amorphous Si$_{3}$N$_{4}$ with surface densities of 4.3 NH$_{2}$ and 4.3 NH per nm², reaction N-H* + MoCl5 → N-MoCl4* + HCl at a full inhibitor layer of 2,2,6,6-tetramethyl-3,5-heptanedione (enol) (bound by Hthd + NH2* → C11H19O2* + NH3; 1.7 per nm²), 1.16 nm² periodic slab, gas held at 10 Pa
functional: transition-state theory on optB88-vdW//r²SCAN+rVV10
remark: not checked against measurements; a higher saddle may lie on the way; from a constrained structure, not a true saddle; its edge-sharing tetrahedra may be unusually reactive; its electronic state is in doubt; one patch of a glass that a learned potential made; the by-product is still bonded; the slab has a lower form; with estimated vibrations
log10 of the site-normalized net reaction rate in s⁻¹ at 250 °C, with competing channels neglected: -12.0
log10 of the site-normalized net reaction rate in s⁻¹ at 400 °C, with competing channels neglected: -9.8
log10 of the site-normalized net reaction rate in s⁻¹ at 550 °C, with competing channels neglected: -8.3

4H-silicon carbide, $\mathrm{C_{i}}$–$\mathrm{C_{i}}$ pair, 4H polytype, charge +2, Cs symmetry, local vibrational mode: the 2nd highest of 4
functional: PBEsol at r²SCAN's lattice
ω$_{harm}$: 1375 1/cm

O interstitial in amorphous In-Ga-O (In:Ga = 1:5), site hosting a peroxo group at defect charge 0, one O having Ga neighbors at 2.00 and 2.02 Å, its partner Ga at 1.86 Å and In at 2.52 Å
functional: hybrid DFT (HSE06)
remark: a learned potential made the glass; not checked against measurements, and a related check on crystals missed; a single hole may be bound too weakly; one site in one model
E$_{c}$ − ε(0/−1): 0.71 eV
E$_{c}$ − ε(−1/−2): 1.73 eV
ε(0/−1) − E$_{v}$: 2.50 eV
ε(−1/−2) − E$_{v}$: 1.49 eV

clean (110) surface of tungsten, reaction [S]* + Mo(MeCp)(CO)2(NO) → [S]Mo(MeCp)(CO)(NO)* + CO (Mo(MeCp)(CO)2(NO) = dicarbonyl(methylcyclopentadienyl)(nitrosyl)molybdenum) at a full inhibitor layer of butanethiol (bound by BuSH → C4H9* + S* + ½ H2; 2.7 per nm²), simulation cell cross-section 1.48 nm²
functional: r²SCAN+rVV10
remark: not checked against measurements
E$_{TS}$ relative to the separated reactants: 0.91 eV
reaction barrier from the adsorbed state: 1.71 eV
reaction energy before product desorption, relative to the separated reactants: -1.31 eV
reaction energy from the separated reactants to the separated products: 0.87 eV

the gas-phase protolysis Ir(MeCp)(cod) + CH3OH → Ir(CH3O)(cod) + MeCpH, MeCpH: 1-methylcyclopentadiene, cod: 1,5-cyclooctadiene
functional: ωB97X-D3(BJ)
entropy of the singlet transition state relative to the separated reactants at 298 K and 1 bar: -176.4 J/(mol K)
zero-point energy of the singlet transition state relative to the separated reactants: -6.5 kJ mol⁻¹

(0001)-oriented wurtzite GaN between shorted (110)-oriented chromium electrodes, 8 cation planes thick, bcc Cr strained to fit the film, single domain
functional: r²SCAN+rVV10
remark: the same calculation in HSE06 missed its lab check; an interface reacted; sensitive to spin; carriers spilled into the film in r2SCAN+rVV10, so barriers and fields reflect a pinned band edge, not the interface; in GaN, electron barriers came out too high and hole barriers too low
electron Schottky barrier height with polarization pointing away from the interface: -0.09 eV
electron barrier height for polarization directed toward the interface: 1.44 eV
hole barrier Φ$_{h}$ at the interface with negative bound polarization charge: 2.38 eV
hole injection barrier at the electrode to which the polarization points: 0.86 eV

non-polar orthorhombic (Pbcn) Hf0.5Zr0.5O2 with Ce on 6.25% of the cation sites, clamped to the polar phase's (111) plane at +2% biaxial strain, in its own lowest orientation, one quasi-random Hf15Zr15Ce2O64 cell
functional: r²SCAN+rVV10
effective coordination number of Ce: 6.1
mean interatomic distance from Ce to its bonded neighbors: 2.260 angstrom
effective coordination number of Hf: 5.8
mean interatomic distance from Hf to its bonded neighbors: 2.097 angstrom
effective coordination number of Zr: 5.8
mean interatomic distance from Zr to its bonded neighbors: 2.108 angstrom

a-In-Ga-O (cation ratio In:Ga = 1:1), O atom (bonded to 3 In and 1 Ga; 2.75 Å from the defect) at interstitial H (charge -1; as H on metal; nearest metals Ga at 1.7 Å, Ga at 2.2 Å, In at 2.3 Å, In at 2.9 Å and Ga at 3.1 Å)
functional: DFT (r2SCAN)
remark: such values missed their lab check; a learned potential made the glass; usually not the lowest form at this charge; includes a lasting rearrangement of the glass
C_Q(¹⁷O): -2.76 MHz
quadrupolar asymmetry parameter η$_{Q}$: 0.13

Ge(111) with one Cl on each top Ge atom, etch step (*Ge)2GeCl2 + HCl(g) → (*Ge)GeCl3 + *GeH (HCl breaking the Ge-Ge back bond; once the site has reacted with 1 HCl), 1.25 nm^2 surface supercell
functional: rev-vdW-DF2//r²SCAN+rVV10
remark: not checked against measurements; includes the strain of a crowded layer
adsorption energy of the unreacted molecule (negative = exothermic): -0.15 eV
best-site reaction energy, ΔE$_{r}$, with the separated reactants as the zero of energy: 0.31 eV

non-crystalline SiO$_{2}$ carrying 4.1 OH per nm² of surface, C atom (in C2F3O2; bonded to 2 O and C) of the adsorbed product of the step OH* + CF3COOH → O2CCF3* + H2O, adsorbate coverage of 0.69 per nm²
functional: HSE06 ΔSCF on r²SCAN+rVV10 geometries
remark: its lab check passed, but had no case like this; one small patch, and a learned potential made the glass; the surface is metastable, as it has a lower form; the product may have lower forms; less sure, as electrons probably drifted into a level that the hole pulls down
C 1s XPS peak position on a binding-energy scale zeroed at the adsorbate-free surface's vacuum level and calibrated with one measured line: 296.18 eV

HfSiO4 (I41/amd), vacancy of O next to interstitial H, charge 0, spin 1/2, about Cs symmetry, nucleus: O with 1 Si at 1.62 Å and 2 Hf at 2.10 to 2.25 Å, 5.74 Å from the atom with the most spin
functional: DD-PBE0 on HSE06 geometries
remark: this charge is never the stable one
¹⁷O Fermi contact term: -20.5 MHz
¹⁷O dipolar hyperfine coupling T (A∥ = a$_{iso}$ + 2T): -0.97 MHz
nuclear quadrupole coupling constant of ¹⁷O: -2.98 MHz
N↑ − N↓ in the atom's Voronoi cell: 0.012 electrons

free pair of neutral technetium and bismuth atoms, spin treatment: unrestricted, state: lowest found
functional: scalar-relativistic r²SCAN
remark: spin-contaminated, so the true ground state's may differ
excess of α over β electrons at an interatomic distance of 0.5 Å: 0.00
excess of α over β electrons at an interatomic distance of 2 Å: 2
excess of α over β electrons at an interatomic distance of 2.2 Å: 4
excess of α over β electrons at an interatomic distance of 2.4 Å: 4

RhCl(CO)$_{2}$ + Si$_{2}$H$_{6}$ → Rh(SiH$_{3}$)(CO)$_{2}$ + SiH$_{3}$Cl (silylation, gas phase)
functional: CCSD(T)//ωB97X-D3(BJ)
remark: not checked against measurements
298 K reaction enthalpy: -63.3 kJ mol⁻¹

t-ZrO$_{2}$ (110) slab in vacuum (P42/nmc, 6 cation layers), indexed in a 3.6 × 3.6 × 5.2 Å basis, double-sided HCl adsorption, 2 per side per 26 Å² cell
functional: PBEsol on r²SCAN+rVV10 geometries
remark: not checked against measurements; it may have no barrier to the lower form; only metastable
γ$_{surf}$ (mean of both faces, relative to the crystal and free HCl at 0 K): -0.02 J/m2
energy with respect to the bulk monoclinic (P21/c) phase and isolated HCl at 0 K: 72.4 meV per cation
adsorption energy per HCl relative to the bare film (negative if favorable): -1.525 eV

single substitutional Sb impurity in the surface plane of Ti(0001)
functional: rev-vdW-DF2
remark: magnetic, but relaxed without spin
vertical position of Sb above the clean surface's outermost atoms: 0.53 angstrom
shift of Sb from its lattice site: 0.53 angstrom
minimum Sb–Ti interatomic distance: 2.96 angstrom
Sb Bader charge: -1.29 e
maximum host-atom displacement: 0.10 angstrom

Si(111), with one F on each top Si atom, etch step (*Si)SiF3 + F(g) → *Si• + SiF4(g) (F• breaking the last Si-Si back bond; once the site has reacted with 2 F2), 1.15 nm² cell
functional: rev-vdW-DF2//r²SCAN+rVV10
remark: not checked against measurements; an adsorbed atom starts beneath the surface
reaction energy from the separated reactants to the separated products: -4.94 eV

CH$_{3}$CHCH_ads → CH$_{3}$CCH_ads + H_ads step on the Ru/Si-terminated surface of CsCl-type RuSi(110)
functional: optB88-vdW//rev-vdW-DF2
remark: the same calculation in rev-vdW-DF2 missed its lab check
E$_{a}$ from the adsorbed reactant: 0.84 eV

decomposition AlBr$_{2}$Cl* → AlBr$_{2}$* + Cl* over Al-terminated γ-TiAl(110)
functional: rev-vdW-DF2
remark: this method missed its lab check
E$_{a}$ from the adsorbed reactant: 0.17 eV
saddle-point energy with respect to the gaseous reactant: -1.92 eV

amorphous-phase HfO$_{2}$, θ(F) = 6.7 nm⁻², reaction HfBr2* + 2 F* → Hf vacancy + HfF2Br2(g) at a top Hf atom (originally bonded to 5 F and 1 O), 1.19 nm^2 surface supercell
functional: HSE06-D3(BJ)//r²SCAN+rVV10
remark: not checked against measurements; a state may be metastable; one patch of a glass that a learned potential made; the surface is metastable, as it has a lower form
E$_{des}$(etch product): 4.14 eV

polar Pca2₁ phase of ZrO$_{2}$ with 3.12 cat.% Nb and N on 1.56% of anion sites, stress-free cell, one SQS of composition Zr$_{31}$NbO$_{63}$N, uniform +P to -P reversal, polar ↔ spacer layers
functional: DFT (r2SCAN)
remark: not checked against measurements; another path to the same state is lower
polarization switching barrier: 73.2 meV per formula unit

a-InGaZnO$_{4}$ (cooling rate 270 K/ps), O atom (bonded to 3 In and 1 Ga at 2.14 to 2.22 Å), pristine, quenched model 5
functional: HSE06 on r²SCAN geometries
remark: such values missed their lab check; a learned potential made the glass; the sign means little, as η is near 1
C_Q(¹⁷O): -1.45 MHz

the gas-phase addition CrO2Cl2 + H2 → Cr(OH)2Cl2
functional: ωB97M-V//ωB97X-D3(BJ)
remark: not checked against measurements
activation enthalpy at 298 K relative to the separated reactants on the singlet surface: 127.8 kJ mol⁻¹

the reaction Nb(CH3NCH2)* → Nb* + CH3NCH2* on Si-terminated NbSi2(10-12)
functional: rev-vdW-DF2
remark: this method puts whole depositions too far uphill; the surface itself rearranges
reaction energy at infinite separation of the adsorbed species: 0.29 eV

clean TiN(100), reaction [C4H7O]* + RuCp2 → C5H5* + [C4H7O]Ru(C5H5)* (RuCp2 = bis(cyclopentadienyl)ruthenium) at a full inhibitor layer of butanal (bound by butanal → C4H7O* + ½ H2; 5.6 per nm²), less one molecule per cell,, simulation cell cross-section 1.78 nm²
functional: rev-vdW-DF2//r²SCAN+rVV10
remark: not checked against measurements
reaction energy before product desorption, relative to the separated reactants: 1.82 eV

one Zn atom on free-standing monolayer h-BN with a 21.8° tilt boundary of pentagons and heptagons, with B-B bonds
functional: rev-vdW-DF2 on r²SCAN+rVV10 geometries
remark: the same calculation in r2SCAN+rVV10 missed its lab check
adsorption energy at the most stable site, relative to the isolated atom (positive = bound): 0.15 eV
E$_{TS}$ (through-sheet penetration, free atom = 0): 4.95 eV
energy of the lowest-energy site referenced to the adatom on the pristine sheet: -0.03 eV
relative energy of the pass-through transition state (zero: adatom on pristine sheet): 5.07 eV

gas-phase reaction iPr-dad → CH3CH(CH3)NCHCHN + CH3CHCH3, iPr-dad: 1,4-diisopropyl-1,4-diazabutadiene
functional: optB88-vdW//PBE0-D3(BJ)
remark: not checked against measurements
ΔH_298K of reaction: 306.5 kJ mol⁻¹

Gd,Ti-codoped m-HfO$_{2}$ (P21/c), 12.5% Gd and 6.25% Ti per cation site, compensating V_O on 3.12% of O sites, 0 GPa, Hf$_{26}$Gd$_{4}$Ti$_{2}$O$_{62}$ quasirandom supercell, single configuration
functional: DFT (LDA)
remark: not checked against measurements
smallest pseudocubic lattice constant: 5.098 angstrom
middle pseudocubic lattice parameter: 5.170 angstrom
largest of the three pseudocubic cell lengths: 5.212 angstrom

an isolated pair of neutral Zn and Ga atoms, lowest electronic state found, relative to the separate atoms
functional: scalar-relativistic CCSD(T)
remark: not checked against measurements
energy relative to the separated atoms at R = 0.7 Å: 470.3 eV
energy relative to the separated atoms at R = 0.8 Å: 282.5 eV
energy relative to the separated atoms at R = 1 Å: 101.5 eV
energy relative to the separated atoms at R = 1.1 Å: 62.01 eV
energy relative to the separated atoms at R = 1.2 Å: 39.04 eV
energy relative to the separated atoms at R = 1.3 Å: 25.22 eV

ZrO$_{2}$ in the polar orthorhombic Pca2_1 structure with Y replacing 6.25% and Sc replacing 6.25% of the cations, charge-balanced by vacancies on 3.12% of the O sites, 0 GPa, Zr$_{28}$Y$_{2}$Sc$_{2}$O$_{62}$ quasirandom supercell, single configuration
functional: DFT (LDA)
remark: not checked against measurements; a more distorted form of the stress-free polar phase is lower
orientationally averaged ε$_{∞}$: 5.33

gas-phase abstraction Rh(C2H4)2(acac) + OH → Rh(CH3C(O)CHC(CH2)O)(C2H4)2 + H2O, acac: acetylacetonate
functional: ωB97X-D3(BJ)
entropy change from separated reactants to the transition state on the doublet potential energy surface at 298 K and 1 bar: -126.0 J/(mol K)
ZPE correction to the doublet barrier height measured from the isolated reactants: -6.0 kJ mol⁻¹

perovskite BaTiO$_{3}$ with 1 V_Ti + 2 V_O per 8 f.u., lowest-energy configuration found, zero stress
functional: DFT-PBEsol
remark: not checked against measurements
energy relative to 0.875 perovskite BaTiO3 + 0.125 rock-salt BaO: 237.8 meV per formula unit

gaseous BOF⁺, doublet, cation of: fluorooxoboron
functional: ωB97X-D3(BJ)
ZPE: 0.235 eV